First-principles data

According to ωB97M-V//PBE0-D3(BJ), the gas-phase reaction GeH3Et → GeH2 + C2H6 (remark: not checked against measurements) has a reaction enthalpy at 298 K of 124.5 kJ/mol, a Gibbs energy of reaction at 298 K and 1 bar of 84 kJ/mol, a Gibbs energy of reaction at 500 K and 1 bar of 56 kJ/mol and a Gibbs energy of reaction at 700 K and 1 bar of 29 kJ/mol.